hexagonal Co2Si (space group No. 194) | AM05 | calculated E_g 0.0 eV; vs lab value: Co2Si (Pnma): band gap 0 eV (metallic, no gap)
trigonal HfW2O8 (space group No. 164) | DD-RSH-CAM | calculated E_g 6.6 eV
rhombohedral ordered AlSe0.5S0.5 (space group No. 160) | LDA | cell volume per atom 22 Å3/atom
monoclinic Ti5CrN6 (space group No. 12) | r²SCAN (remark: not the ground state) | calculated E_g 0.0 eV
rhombohedral Ga (space group No. 166) | HSE06 | average DOS within approximately ±0.2 eV of the Fermi level 0.354 states/eV per atom
orthorhombic ordered Zr0.5Ti2.5GaO (space group No. 38) | PBEsol | cell volume per atom 14 Å3/atom
orthorhombic Lu2Zn3Si (space group No. 69) | HSE06 | average DOS within approximately ±0.4 eV of the Fermi level 0.408 states/eV per atom
rhombohedral KBiHf2O6 (space group No. 146) | HSE12s | calculated direct band gap 5.277 eV
TlCdCrF6 (space group P312) | PBEsol+DMFT | largest screened d-shell local moment in the paramagnetic phase 2.934 Bohr magnetons | largest instantaneous d-shell magnetic moment 3.018 Bohr magnetons
orthorhombic BaNiO2 (space group No. 63), +1.6% (100) biaxial strain | PBEsol | average in-plane normal stress (+ tensile, − compressive) 2.829 GPa
tetragonal CoPtCu2Al4 (space group No. 99) | MS0 (remark: doubtful: it includes the strain energy of another functional's geometry) | E_form -0.6 eV/atom
Ti2AlC MAX phase (space group No. 194), -2% strain applied along the [1-100] axis | LDA | cell volume per atom 13 Å3/atom
rhombohedral ordered MoTe0.25S1.75 (space group No. 160) | r²SCAN+rVV10 | E_form -1.0 eV/atom
rhombohedral LaTiP2 (space group No. 166) | HSE06 | average DOS within approximately ±0.2 eV of the Fermi level 0.417 states/eV per atom | Fermi velocity averaged over the Fermi surface 5.834 10⁵ m/s
trigonal HfTaSi2C4 (space group No. 156) | r²SCAN-L | calculated E_g 0.0 eV
monoclinic AlPSe (space group No. 11) | rev-vdW-DF2 (remark: without LO-TO splitting) | highest optical phonon frequency at Γ 490 cm⁻¹
Sr2Ge3Se8 (space group C2/m), at 2 GPa | LDA | average DOS within approximately ±0.4 eV of the Fermi level 0.333 states/eV per atom
orthorhombic Ta2Ir5Co (space group No. 38) | HSE06 (remark: doubtful: it includes the strain energy of another functional's geometry) | E_form -0.7 eV/atom
rhombohedral Ta4Mo (space group No. 166) | PBEsol+DMFT | largest screened d-shell local moment in the paramagnetic phase 0.090 Bohr magnetons | largest instantaneous d-shell magnetic moment 1.718 Bohr magnetons | quasiparticle mass renormalization 1.014
Hf3TaBi2As2 (space group P3m1) | r²SCAN+SOC | cell volume per atom 22 Å3/atom
monoclinic Ca3MgZn2N2As2 (space group No. 6) | PBEsol | calculated E_g 0.5 eV
CaWO4 (space group I41/a) | HSE06 | E_form -2.7 eV/atom; vs lab value: formation enthalpy -392.5 kcal/mol (298 K)
Ta3NbRu2 (space group P-1) | PBEsol (remark: doubtful: the cells may differ in a second way, such as a distortion that only some of them made, so their differences needn't come from the stated change) | average DOS within approximately ±0.4 eV of the Fermi level 0.733 states/eV per atom | ΔE relative to the Amm2 configuration -2.088 meV per atom
trigonal Sc2O (space group No. 164) | r²SCAN | elastic stiffness coefficient c13 64.25 GPa | elastic stiffness coefficient c33 216.5 GPa | elastic stiffness coefficient c44 35.97 GPa | ν_H 0.282 | polycrystalline longitudinal sound velocity 7.104 km s⁻¹ | S-wave velocity of the polycrystalline material 3.912 km s⁻¹